Within r²SCAN+rVV10, C<sub>20</sub>H<sub>24</sub>N<sub>2</sub>O<sub>6</sub>S<sub>2</sub> in P-1 is found to have an effective mass of electrons (5° from the normal to the a–c plane) of 2.8 m_0, a m<sub>e</sub>* at 5° from a of 3.5 m_0 and a conduction-band effective mass at 5° from the c axis of 14 m_0. Tl2MgSn2S6 in C2/m was studied in HSE06, where its computed VBM–CBM gap equals 1.49 eV. Within r²SCAN+U+rVV10, WCl<sub>5</sub> (tungsten pentachloride) in C2/m is found to have an effective valence band density of states (300 K) of 7.5e+20 per cm³, an energy separation to the next valence band of the same spin of 0.00 eV and a separation of the valence-band edges of the two spin channels of 1.00 eV. Fe4 Ir1 W1 in F-43m was studied in r²SCAN, where its CIELAB lightness L* equals 84, its a* value equals -3, its b* coordinate in CIELAB colour space equals 5 and its chroma in the CIE L*a*b* colour space equals 6. Within r²SCAN+rVV10, C<sub>26</sub>H<sub>22</sub>N<sub>4</sub>O<sub>6</sub> in P-1 is found to have a C24 of 2.2 GPa, a C25 of 0.8 GPa, a C26 of 5.7 GPa, a C34 of -4.7 GPa, a C35 of -3.6 GPa and a C36 of 1.0 GPa. Co1 Ru3 in P-6m2 was studied in r²SCAN, where its shear modulus μ equals 161 GPa, its tensile modulus equals 408 GPa, its Poisson's ratio equals 0.27, its ρ equals 11.6 g cm⁻³, its bulk modulus B equals 291 GPa and its universal elastic anisotropy index equals 0.10. Within r²SCAN, Ga2 Ir1 La5 in Pbam is found to have a CIELAB lightness L* of 79, an a* value of -2, a b* coordinate in CIELAB colour space of 8 and a chroma in the CIE L*a*b* colour space of 8. Within r²SCAN, Ca4 Ga1 Si3 in Pmm2 is found to have a principal component of the electric field gradient at the gallium site of -2.23 ×10²¹ V/m², an electric field gradient asymmetry η at the gallium nucleus of 0.01, a modulus of the gallium nuclear quadrupole coupling e²Qq/h of 9.23 MHz and a highest NQR transition frequency for Ga of 4.61 MHz.